Computed values

LaNiPO (No. 129), after r2SCAN structural relaxation by r2SCAN meta-GGA → average Fermi velocity 5.55 ×10⁵ m/s
TiIrGe (No. 62), DFT-r2SCAN optimised structure, b_0 < a_0 < c_0 by r2SCAN with spin–orbit coupling → average Fermi velocity 2.21 ×10⁵ m/s
CsRu2As2 (I4/mmm), r2SCAN structure by r2SCAN meta-GGA → average Fermi velocity 4.01 ×10⁵ m/s
Pd15P2 (R-3), r2SCAN structure by DFT (PBEsol) → average Fermi velocity 3.84 ×10⁵ m/s
antiperovskite La3InN (No. 221), after r2SCAN structural relaxation by DFT (PBEsol) (remark: without dispersion, so weakly bound layers or chains may lie too far apart) → average Fermi velocity 4.75 ×10⁵ m/s
InTaS2 (No. 187), after r2SCAN structural relaxation by DFT (PBEsol) → average Fermi velocity 5.96 ×10⁵ m/s
Hg2AsF6 (C2/m), r2SCAN structure, axes a < c < b by LAK (remark: without dispersion, so weakly bound layers or chains may lie too far apart) → average Fermi velocity 13.0 ×10⁵ m/s
lanthanum aluminum germanide (No. 109), after r2SCAN structural relaxation by LAK → average Fermi velocity 4.83 ×10⁵ m/s
V3GeC (Cmcm), r2SCAN structure, axes a < c < b by LAK → average Fermi velocity 3.04 ×10⁵ m/s
LuGe2 (No. 63), r2SCAN-optimized geometry with lattice parameters c < a < b by HSE06 hybrid DFT → average Fermi velocity 9.97 ×10⁵ m/s
ThCr2Si2-type SrPd2Sb2, after r2SCAN structural relaxation by DFT (PBEsol) → average Fermi velocity 8.03 ×10⁵ m/s
YVB4 (No. 55), r2SCAN-optimized geometry with lattice parameters c < a < b by r2SCAN meta-GGA → average Fermi velocity 3.03 ×10⁵ m/s
Ir3Ge7 (No. 229), after r2SCAN structural relaxation by r2SCAN with spin–orbit coupling → average Fermi velocity 4.10 ×10⁵ m/s
YCu4In (No. 216), after r2SCAN structural relaxation by r2SCAN with spin–orbit coupling (remark: its Fermi surface is small, so slight doping could change this greatly) → average Fermi velocity 4.31 ×10⁵ m/s
AgAuZn2 (No. 225), after r2SCAN structural relaxation by r2SCAN with spin–orbit coupling → average Fermi velocity 14.6 ×10⁵ m/s
Ti3Pd5 (No. 123), after r2SCAN structural relaxation by r2SCAN meta-GGA (remark: the lattice has imaginary phonons at 295 K in one or more functionals) → average Fermi velocity 4.08 ×10⁵ m/s